DFT results

Formula & Space group & Method & Remark & ΔH$_{mix}$ relative to WN (P-6m2) and VN (P-6m2) [meV per atom] \\
\hline
hexagonal VWN$_{2}$ & P-62m & DFT-r2SCAN & doubtful: the cell and its end members may not have kept one structure & -103.7 \\